Compound; System; Theory; Remark; Result
Mg_3 on α-cristobalite SiO2(101) with 4.9 F/nm²; lowest-energy 3D or upright configuration; r2SCAN+rVV10; -; "shortest Mg-Mg distance within the cluster 3.21 Å; shortest distance to a surface F atom 3.59 Å; net Bader charge on the cluster 0.07 e; net Hirshfeld spin moment on the cluster 0.0 μB; adhesion energy against the free cluster frozen in this shape (positive if bound) 0.10 eV"
3-atom Mg nucleus on a Ru(0001) substrate; lowest-energy 3D or upright configuration; r2SCAN+rVV10; "the program warned about an electronic state; the heaped form may be barely stable, or a saddle"; "shortest Mg-Mg distance within the cluster 2.97 Å; shortest distance to a surface Ru atom 2.70 Å; net Bader charge on the cluster 1.26 e; net Hirshfeld spin moment on the cluster 0.0 μB; adhesion energy against the free cluster frozen in this shape (positive if bound) 3.36 eV"
5-atom magnesium nucleus on the surface of monolayer MoTe2; most stable horizontal arrangement; r2SCAN+rVV10; -; "shortest Mg-Mg distance within the cluster 3.02 Å; shortest distance to a surface Te atom 3.06 Å; net Bader charge on the cluster 2.32 e; net Hirshfeld spin moment on the cluster 0.0 μB; adhesion energy against the free cluster frozen in this shape (positive if bound) 2.70 eV"
a 2-atom Mg cluster on Co(0001); lowest flat-lying form; RPBE; -; "shortest Mg-Mg distance within the cluster 3.21 Å; shortest distance to a surface Co atom 2.61 Å; net Bader charge on the cluster 1.95 e; net Hirshfeld spin moment on the cluster 0.2 μB; adhesion energy against the free cluster frozen in this shape (positive if bound) 3.10 eV"
4-atom Mg nucleus on a Ti(0001) substrate; lowest-energy 3D or upright configuration; DFT-PBEsol; "the program warned about an electronic state; the slab's magnetism may be an artefact; the heaped form may be barely stable, or a saddle"; "shortest Mg-Mg distance within the cluster 3.08 Å; shortest distance to a surface Ti atom 2.80 Å; net Hirshfeld spin moment on the cluster 0.0 μB; adhesion energy against the free cluster frozen in this shape (positive if bound) 5.64 eV"
2-atom Mg nucleus on an Ag(111) substrate; most stable horizontal arrangement; r2SCAN+rVV10; -; "shortest Mg-Mg distance within the cluster 3.20 Å; shortest distance to a surface Ag atom 2.70 Å; net Bader charge on the cluster 1.87 e; net Hirshfeld spin moment on the cluster 0.0 μB; adhesion energy against the free cluster frozen in this shape (positive if bound) 3.04 eV"